Simulation summary

Q: What does PBE give for Ni3PtSiGe3 (Pm) (-0.8% biaxial strain in the (001) plane)?
A: The density of states within about 0.2 eV of the Fermi energy is 0.326 states/eV per atom, the energy relative to the unstrained structure is 1.331 meV/atom and the average in-plane stress (tensile positive) is -1.831 GPa.